Calculated properties

Cs2MnS2 (space group Ibam)
functional: r2SCAN+rVV10
formation energy: -1.4 eV/atom